First-principles data

fcc Cu (100)/tetragonal PrOI (001) interface | r²SCAN+rVV10 | shortest nearest-neighbor distance across the interface 3.04 Å | interface dipole potential 1.00 eV
Pnma PtGe(001) on Pmc21 ScAlN2(100) [wurtzite (11-20)] | r²SCAN+rVV10 | shortest nearest-neighbor distance across the interface 1.86 Å | interface dipole potential 3.09 eV
rhombohedral Ni₃S₂ (101̄1)/orthorhombic Sr₃P₄ (110) interface | r²SCAN+rVV10 | shortest nearest-neighbor distance across the interface 2.19 Å | interface dipole potential 1.82 eV
I4/mmm MoSi2(001) on P42/mnm MnF2(100) | r²SCAN+rVV10 | shortest nearest-neighbor distance across the interface 1.65 Å | interface dipole potential -0.510 eV
Im-3m Fe(110) on F-43m ZnTe(110) | r²SCAN+rVV10 | shortest nearest-neighbor distance across the interface 2.42 Å | interface dipole potential 0.828 eV
fcc Ag (100)/rock-salt LiF (100) interface | r²SCAN+rVV10 | shortest nearest-neighbor distance across the interface 2.73 Å | interface dipole potential 1.15 eV
fcc Pt (111)/hexagonal MoS₂ (0001) interface | r²SCAN+rVV10 | shortest nearest-neighbor distance across the interface 2.44 Å | interface dipole potential 0.761 eV
Fd-3m Fe3O4(100) on I-42d MgGeAs2(001) | r²SCAN+rVV10 | shortest nearest-neighbor distance across the interface 2.04 Å | interface dipole potential -1.08 eV
cubic ScAl₃ (100)/monoclinic ZrSe₃ (001) interface | r²SCAN+rVV10 | shortest nearest-neighbor distance across the interface 2.63 Å | interface dipole potential -1.04 eV
bcc Mo (110)/cubic CdSe (110) interface, lattice match 3 | r²SCAN+rVV10 | shortest nearest-neighbor distance across the interface 2.51 Å | interface dipole potential 0.422 eV
cubic LaNi₂ (100)/trigonal CaSb₂O₆ (101̄2) interface | r²SCAN+rVV10 | shortest nearest-neighbor distance across the interface 2.00 Å | interface dipole potential -1.17 eV
Pmmn CuTe(001) on Pbam Ca2SnO4(010) | r²SCAN+rVV10 | shortest nearest-neighbor distance across the interface 3.23 Å | interface dipole potential -0.942 eV
P21/c Co2Al9(001) on P6/mmm YCu5(0001) | r²SCAN+rVV10 | shortest nearest-neighbor distance across the interface 2.32 Å
fcc Ag (111)/fergusonite GdNbO₄ (221̄) interface, lattice match 4 | r²SCAN+rVV10 | shortest nearest-neighbor distance across the interface 2.22 Å | interface dipole potential 0.322 eV
trigonal SiO₂ (101̄0)/rhombohedral GeSb₂Te₄ (0001) interface | r²SCAN+rVV10 | shortest nearest-neighbor distance across the interface 1.97 Å
β′-NbRu (101)/cubic CeO₂ (110) interface | r²SCAN+rVV10 | shortest nearest-neighbor distance across the interface 2.08 Å | interface dipole potential 1.18 eV
Amm2 BaTiO3(100) on I-42m Cu2HgSiTe4(001) | r²SCAN+rVV10 | shortest nearest-neighbor distance across the interface 1.92 Å
orthorhombic NiSi (001)/monoclinic HfO₂ (101̄) interface | r²SCAN+rVV10 | shortest nearest-neighbor distance across the interface 1.66 Å | interface dipole potential 0.853 eV
fluorite-type NiSi₂ (110)/tetragonal Cu₂HgGeS₄ (001) interface | r²SCAN+rVV10 | shortest nearest-neighbor distance across the interface 2.33 Å | interface dipole potential -0.0807 eV
Pm-3m CsPbBr3(100) on Fd-3m Si(100), fit 2 | r²SCAN+rVV10 | shortest nearest-neighbor distance across the interface 2.32 Å | interface dipole potential 0.519 eV
hcp Os (0001)/rhombohedral B₆P (101̄1) interface | r²SCAN+rVV10 | shortest nearest-neighbor distance across the interface 2.24 Å | interface dipole potential -0.414 eV
hexagonal TaSi₂ (0001)/hexagonal MoS₂ (0001) interface | r²SCAN+rVV10 | shortest nearest-neighbor distance across the interface 2.55 Å | interface dipole potential -0.564 eV
P63/mmc Hf(10-10) on Pmn21 Cu3AsS4(110) | r²SCAN+rVV10 | shortest nearest-neighbor distance across the interface 2.43 Å | interface dipole potential -1.02 eV
hexagonal Hf (0001)/hexagonal LaSeF (101̄0) interface, lattice match 2 | r²SCAN+rVV10 | shortest nearest-neighbor distance across the interface 2.16 Å | interface dipole potential 1.59 eV